tetragonal NbVB (space group I4/mmm, tetragonal), (001) surface plane, 19.5 Å slab
functional: WC
remark: doubtful: it includes the strain energy of another functional's geometry
γ<sub>surf</sub>: 3.31 J/m²

tetragonal LuAu<sub>4</sub> (space group I4/m, tetragonal), (110) surface plane, 14.1 Å slab
functional: r2SCAN meta-GGA
γ<sub>surf</sub>: 1.17 J/m²

rock salt zirconium nitride (space group Fm-3m, cubic), (001) surface plane, 11.4 Å slab
functional: DFT-LDA
remark: doubtful: it includes the strain energy of another functional's geometry
γ<sub>surf</sub>: 1.91 J/m²

SrCu2Sn (space group P63/mmc), (11-20) surface, 8.8 Å film
functional: DFT (PBEsol)
γ<sub>surf</sub>: 0.94 J/m²

delta-Al<sub>3</sub>Ni<sub>2</sub> (space group P-3m1, trigonal), (11-20) surface plane, 6.0 Å slab
functional: r²SCAN+rVV10
γ<sub>surf</sub>: 2.06 J/m²

monoclinic Ca<sub>3</sub>Al<sub>2</sub>Ge<sub>4</sub> (space group C2/m, monoclinic), (110) surface plane, 11.5 Å slab
functional: DFT (PBEsol)
γ<sub>surf</sub>: 0.88 J/m²

orthorhombic Rb<sub>5</sub>Au<sub>3</sub>O<sub>2</sub> (space group Pbam, orthorhombic), (100) surface plane, 7.3 Å slab
functional: HSE06 hybrid DFT
γ<sub>surf</sub>: 0.22 J/m²

orthorhombic Y<sub>2</sub>Ni<sub>2</sub>Ga (space group Immm, orthorhombic), (010) surface plane, 13.2 Å slab
functional: mBEEF
remark: doubtful: it includes the strain energy of another functional's geometry
γ<sub>surf</sub>: 1.32 J/m²

ZrAu (space group P4/mmm), (101) surface, 9.8 Å film
functional: DFT-LDA
remark: doubtful: it includes the strain energy of another functional's geometry
γ<sub>surf</sub>: 1.70 J/m²

orthorhombic lead dioxide (PbO<sub>2</sub>) (space group Pnma, orthorhombic), (100) surface plane, 16.3 Å slab
functional: HSEsol+SOC
remark: doubtful: it includes the strain energy of another functional's geometry
γ<sub>surf</sub>: 0.64 J/m²

GaAl4N5 (space group I4/m), (110) surface, 4.6 Å film
functional: DFT (PBEsol)
γ<sub>surf</sub>: 2.62 J/m²

hexagonal Zr<sub>4</sub>SnC<sub>2</sub>Sb (space group P-6m2, hexagonal), (11-20) surface plane, 8.4 Å slab
functional: r²SCAN+SOC
γ<sub>surf</sub>: 1.77 J/m²